Simulation summary

With DFT-r2SCAN, we obtain for Zr3Ti10Mo2N15 [P1] (close pair) a shortest distance between the two Mo atoms of 2.771 Å.